When an unsupported 2.27-nm-thick nanosheet with (111) faces, made of copper (Fm-3m, cubic) ([1-21] transport, 11 ML slab, 300 K) is calculated with RPBE on rescaled r2SCAN geometries (remark: not checked against measurements), the ballistic conductance per width G/W at -0.2 eV relative to the Fermi level is 30.7 G₀/nm, the ballistic conductance per width G/W at -0.1 eV relative to the Fermi level is 31.0 G₀/nm, the ballistic conductance per width G/W at +0.1 eV relative to the Fermi level is 31.8 G₀/nm and the ballistic conductance per width G/W at +0.2 eV relative to the Fermi level is 31.6 G₀/nm.
When a free-standing 1.71 nm thick (100) film of PtAl (P213) (14 atomic layers, both faces Al/Pt-terminated and cut 0.92 Å above the next Al/Pt layer, 300 K, current along the more conductive in-plane <100> axis) is calculated with DFT-r2SCAN (remark: not checked against measurements), the ballistic conductance per width G/W at -0.2 eV relative to the Fermi level is 5.23 G₀/nm, the ballistic conductance per width G/W at -0.1 eV relative to the Fermi level is 4.41 G₀/nm, the ballistic conductance per width G/W at +0.1 eV relative to the Fermi level is 5.70 G₀/nm and the ballistic conductance per width G/W at +0.2 eV relative to the Fermi level is 6.03 G₀/nm.
We ran DFT-r2SCAN on an unsupported 1.2-nm-thick nanosheet with (110) faces, made of titanium nitride (Fm-3m, cubic) ([001] transport, 8 ML slab, 300 K) (remark: not checked against measurements) and found that its width-normalized ballistic conductance is 15.4 G₀/nm, its ballistic Landauer conductance per cross-sectional area G/A is 0.998 ×10¹⁵ S/m², its area-normalized ballistic conductance relative to bulk is 0.887 and its CRTA conductivity divided by the bulk value at identical τ is 0.653.
We ran PBEsol + non-self-consistent spin-orbit coupling on rescaled r2SCAN geometries on an unsupported 0.84-nm-thick nanosheet with (10-10) faces, made of molybdenum phosphide (P-6m2, hexagonal) (asymmetric slab of 6 atomic layers, ordered H adlayer of 9.7 atoms/nm² on the P-terminated top surface, T = 300 K, transport along [0001]) (remark: not checked against measurements) and found that its width-normalized ballistic conductance is 7.92 G₀/nm, its ballistic Landauer conductance per cross-sectional area G/A is 0.735 ×10¹⁵ S/m², its area-normalized ballistic conductance relative to bulk is 0.970, its CRTA conductivity divided by the bulk value at identical τ is 0.519 and its ballistic conductance relative to the clean film along the same crystal direction is 0.916.
We ran RPBE on rescaled r2SCAN geometries on an unsupported 3.07-nm-thick nanosheet with (111) faces, made of scandium trialuminide (Pm-3m, cubic) ([10-1] transport, 13 ML slab, 300 K) (remark: not checked against measurements) and found that its ballistic conductance per width G/W at -0.2 eV relative to the Fermi level is 17.5 G₀/nm, its ballistic conductance per width G/W at -0.1 eV relative to the Fermi level is 15.7 G₀/nm, its ballistic conductance per width G/W at +0.1 eV relative to the Fermi level is 15.3 G₀/nm and its ballistic conductance per width G/W at +0.2 eV relative to the Fermi level is 15.2 G₀/nm.
When a free-standing 0.75 nm thick (100) film of IrAl (Pm-3m) (5 atomic layers, both faces Al-terminated, 300 K, current along [011]) is calculated with PBEsol + non-self-consistent spin-orbit coupling on rescaled r2SCAN geometries (remark: not checked against measurements; run without spin, though it may be magnetic), the width-normalized ballistic conductance is 6.21 G₀/nm, the ballistic Landauer conductance per cross-sectional area G/A is 0.644 ×10¹⁵ S/m², the area-normalized ballistic conductance relative to bulk is 2.10 and the CRTA conductivity divided by the bulk value at identical τ is 1.11.
We ran PBEsol on rescaled r2SCAN geometries on an unsupported 0.67-nm-thick nanosheet with (111) faces, made of iridium (Fm-3m, cubic) (thickness: 3 atomic layers, top-side adsorbate: ordered Cl at 7.8 atoms/nm², temperature: 300 K, transport direction: [10-1]) (remark: not checked against measurements; the adsorbed atoms are so close that they probably repel and overlap) and found that its width-normalized ballistic conductance is 13.2 G₀/nm, its ballistic Landauer conductance per cross-sectional area G/A is 1.54 ×10¹⁵ S/m², its area-normalized ballistic conductance relative to bulk is 0.754, its CRTA conductivity divided by the bulk value at identical τ is 0.522 and its ballistic conductance relative to the clean film along the same crystal direction is 0.722.
We ran DFT-r2SCAN on an unsupported 0.44-nm-thick nanosheet with (100) faces, made of cobalt disilicide (Fm-3m, cubic) (3-atomic-layer slab, Si termination on both surfaces, 300 K, current ∥ [011]) (remark: not checked against measurements) and found that its width-normalized ballistic conductance is 7.59 G₀/nm, its ballistic Landauer conductance per cross-sectional area G/A is 1.33 ×10¹⁵ S/m², its area-normalized ballistic conductance relative to bulk is 1.66 and its CRTA conductivity divided by the bulk value at identical τ is 1.78.
We ran PBEsol + non-self-consistent spin-orbit coupling on rescaled r2SCAN geometries on a free-standing 2.9 nm thick (110) film of Mo (Im-3m) (13 atomic layers, 300 K, current along [001]) (remark: not checked against measurements) and found that its width-normalized ballistic conductance is 48.7 G₀/nm, its ballistic Landauer conductance per cross-sectional area G/A is 1.31 ×10¹⁵ S/m², its area-normalized ballistic conductance relative to bulk is 1.01 and its CRTA conductivity divided by the bulk value at identical τ is 0.905.
We ran DFT-r2SCAN on an unsupported 0.63-nm-thick nanosheet with (110) faces, made of rhodium aluminide (Pm-3m, cubic) (thickness: 3 atomic layers, top-side adsorbate: ordered F at 8 atoms/nm², temperature: 300 K, transport direction: [1-10]) (remark: not checked against measurements) and found that its width-normalized ballistic conductance is 3.04 G₀/nm, its ballistic Landauer conductance per cross-sectional area G/A is 0.373 ×10¹⁵ S/m², its area-normalized ballistic conductance relative to bulk is 0.907, its CRTA conductivity divided by the bulk value at identical τ is 0.696 and its ballistic conductance relative to the clean film along the same crystal direction is 0.575.
When a free-standing 0.84 nm thick (110) film of RuAl (Pm-3m) (4 atomic layers, 300 K, current along [001]) is calculated with RPBE on rescaled r2SCAN geometries (remark: not checked against measurements; functionals differ widely on its moments), the ballistic conductance per width G/W at -0.2 eV relative to the Fermi level is 11.8 G₀/nm, the ballistic conductance per width G/W at -0.1 eV relative to the Fermi level is 11.4 G₀/nm, the ballistic conductance per width G/W at +0.1 eV relative to the Fermi level is 12.8 G₀/nm and the ballistic conductance per width G/W at +0.2 eV relative to the Fermi level is 11.2 G₀/nm.
When a free-standing 1.41 nm thick (110) film of Nb (Im-3m) (6 atomic layers, 300 K, current along [001]) is calculated with DFT-r2SCAN (remark: not checked against measurements), the ballistic conductance per width G/W at -0.2 eV relative to the Fermi level is 33.6 G₀/nm, the ballistic conductance per width G/W at -0.1 eV relative to the Fermi level is 31.3 G₀/nm, the ballistic conductance per width G/W at +0.1 eV relative to the Fermi level is 29.1 G₀/nm and the ballistic conductance per width G/W at +0.2 eV relative to the Fermi level is 27.3 G₀/nm.
When a free-standing 0.67 nm thick (112) film of TaAs (I41md) (6 atomic layers, unlike faces with the top one Ta-terminated, 300 K, current along [11-1]) is calculated with DFT-r2SCAN (remark: not checked against measurements; magnetic here, unlike the bulk, perhaps spuriously; functionals differ widely on its moments; very sensitive to the Fermi level), the ballistic conductance per width G/W at -0.2 eV relative to the Fermi level is 2.52 G₀/nm, the ballistic conductance per width G/W at -0.1 eV relative to the Fermi level is 2.22 G₀/nm, the ballistic conductance per width G/W at +0.1 eV relative to the Fermi level is 1.09 G₀/nm and the ballistic conductance per width G/W at +0.2 eV relative to the Fermi level is 1.64 G₀/nm.
When an unsupported 1.14-nm-thick nanosheet with (100) faces, made of rhodium (Fm-3m, cubic) (thickness: 6 atomic layers, top-side adsorbate: ordered O at 6.9 atoms/nm², temperature: 300 K, transport direction: [001]) is calculated with RPBE on rescaled r2SCAN geometries (remark: not checked against measurements), the ballistic conductance per width G/W at -0.2 eV relative to the Fermi level is 21.2 G₀/nm, the ballistic conductance per width G/W at -0.1 eV relative to the Fermi level is 21.3 G₀/nm, the ballistic conductance per width G/W at +0.1 eV relative to the Fermi level is 21.2 G₀/nm and the ballistic conductance per width G/W at +0.2 eV relative to the Fermi level is 21.9 G₀/nm.
When a free-standing 0.43 nm thick (001) film of TiSi2 (Fddd) (with a the shortest axis and c the longest, 2 atomic layers, 300 K, current along [100]) is calculated with RPBE on rescaled r2SCAN geometries (remark: not checked against measurements), the width-normalized ballistic conductance is 4.75 G₀/nm, the ballistic Landauer conductance per cross-sectional area G/A is 0.855 ×10¹⁵ S/m², the area-normalized ballistic conductance relative to bulk is 1.29 and the CRTA conductivity divided by the bulk value at identical τ is 0.983.
When an unsupported 1.07-nm-thick nanosheet with (111) faces, made of nickel monoaluminide (Pm-3m, cubic) (conduction along [10-1] at 300 K, ordered array of 7.1 fluorine adatoms per nm² on the upper face of 13 atomic layers ending in aluminum on both sides) is calculated with RPBE on rescaled r2SCAN geometries (remark: not checked against measurements), the width-normalized ballistic conductance is 9.19 G₀/nm, the ballistic Landauer conductance per cross-sectional area G/A is 0.651 ×10¹⁵ S/m², the area-normalized ballistic conductance relative to bulk is 0.653, the CRTA conductivity divided by the bulk value at identical τ is 0.552 and the ballistic conductance relative to the clean film along the same crystal direction is 0.929.
When an unsupported 0.37-nm-thick nanosheet with (10-10) faces, made of niobium disilicide (P6_222, hexagonal) (5-layer slab, Si-terminated on both sides, outermost Si–Si interlayer spacing 0.66 Å before relaxation, transport along [0001] at 300 K) is calculated with DFT-r2SCAN (remark: not checked against measurements), the ballistic conductance per width G/W at -0.2 eV relative to the Fermi level is 1.87 G₀/nm, the ballistic conductance per width G/W at -0.1 eV relative to the Fermi level is 1.54 G₀/nm, the ballistic conductance per width G/W at +0.1 eV relative to the Fermi level is 2.29 G₀/nm and the ballistic conductance per width G/W at +0.2 eV relative to the Fermi level is 2.76 G₀/nm.
We ran DFT-PBEsol on an unsupported 4.98-nm-thick nanosheet with (111) faces, made of platinum (Fm-3m, cubic) ([10-1] transport, 22 ML slab, 300 K) (remark: not checked against measurements) and found that its ballistic conductance per width G/W at -0.2 eV relative to the Fermi level is 123 G₀/nm, its ballistic conductance per width G/W at -0.1 eV relative to the Fermi level is 125 G₀/nm, its ballistic conductance per width G/W at +0.1 eV relative to the Fermi level is 102 G₀/nm and its ballistic conductance per width G/W at +0.2 eV relative to the Fermi level is 85.9 G₀/nm.
We ran r2SCAN on rescaled PBEsol geometries on an unsupported 3.02-nm-thick nanosheet with (111) faces, made of cobalt aluminide (Pm-3m, cubic) (37-atomic-layer slab, Al termination on both surfaces, 300 K, current ∥ [1-21]) (remark: not checked against measurements) and found that its ballistic conductance per width G/W at -0.2 eV relative to the Fermi level is 15.4 G₀/nm, its ballistic conductance per width G/W at -0.1 eV relative to the Fermi level is 15.9 G₀/nm, its ballistic conductance per width G/W at +0.1 eV relative to the Fermi level is 15.4 G₀/nm and its ballistic conductance per width G/W at +0.2 eV relative to the Fermi level is 17.0 G₀/nm.
When an unsupported 1.4-nm-thick nanosheet with (111) faces, made of cobalt (Fm-3m, cubic) ([10-1] transport, 7 ML slab, 300 K) is calculated with DFT-PBEsol (remark: not checked against measurements), the ballistic conductance per width G/W at -0.2 eV relative to the Fermi level is 21.2 G₀/nm, the ballistic conductance per width G/W at -0.1 eV relative to the Fermi level is 22.3 G₀/nm, the ballistic conductance per width G/W at +0.1 eV relative to the Fermi level is 23.9 G₀/nm and the ballistic conductance per width G/W at +0.2 eV relative to the Fermi level is 25.0 G₀/nm.
We ran PBEsol on rescaled r2SCAN geometries on a free-standing 0.46 nm thick (111) film of Mo3Si (Pm-3n) (7 atomic layers, both faces Si-terminated, 300 K, current along [1-21]) (remark: not checked against measurements) and found that its width-normalized ballistic conductance is 1.85 G₀/nm, its ballistic Landauer conductance per cross-sectional area G/A is 0.315 ×10¹⁵ S/m², its area-normalized ballistic conductance relative to bulk is 0.403 and its CRTA conductivity divided by the bulk value at identical τ is 0.0978.
When an unsupported 0.55-nm-thick nanosheet with (100) faces, made of iridium monosilicide (Pnma, orthorhombic) (atomic layers: 6, termination: Si on Ir (both faces), unrelaxed first interlayer spacing: 1.00 Å, temperature: 300 K, current direction: [001]) is calculated with PBEsol + non-self-consistent spin-orbit coupling on rescaled r2SCAN geometries (remark: not checked against measurements), the width-normalized ballistic conductance is 3.37 G₀/nm, the ballistic Landauer conductance per cross-sectional area G/A is 0.472 ×10¹⁵ S/m², the area-normalized ballistic conductance relative to bulk is 1.51 and the CRTA conductivity divided by the bulk value at identical τ is 1.54.
When an unsupported 0.59-nm-thick nanosheet with (101) faces, made of molybdenum disilicide (I4/mmm, tetragonal) (6-atomic-layer slab, both surfaces Si-terminated, unrelaxed spacing of 0.99 Å to the subsurface Mo layer, ordered Cl adlayer (7.4 atoms/nm²) on the top surface, T = 300 K, transport along [010]) is calculated with RPBE on rescaled r2SCAN geometries (remark: not checked against measurements; the adsorbed atoms are so close that they probably repel and overlap), the width-normalized ballistic conductance is 2.93 G₀/nm, the ballistic Landauer conductance per cross-sectional area G/A is 0.380 ×10¹⁵ S/m², the area-normalized ballistic conductance relative to bulk is 3.41, the CRTA conductivity divided by the bulk value at identical τ is 2.51 and the ballistic conductance relative to the clean film along the same crystal direction is 0.593.
When an unsupported 1.82-nm-thick nanosheet with (100) faces, made of tantalum (Im-3m, cubic) ([001] transport, 11 ML slab, 300 K) is calculated with DFT-r2SCAN (remark: not checked against measurements), the ballistic conductance per width G/W at -0.2 eV relative to the Fermi level is 34.1 G₀/nm, the ballistic conductance per width G/W at -0.1 eV relative to the Fermi level is 32.6 G₀/nm, the ballistic conductance per width G/W at +0.1 eV relative to the Fermi level is 24.7 G₀/nm and the ballistic conductance per width G/W at +0.2 eV relative to the Fermi level is 22.5 G₀/nm.